Calculated properties

vacancy-ordered double perovskite Cs2SnCl6 in Fm-3m by r2SCAN+rVV10 → B_0 15 GPa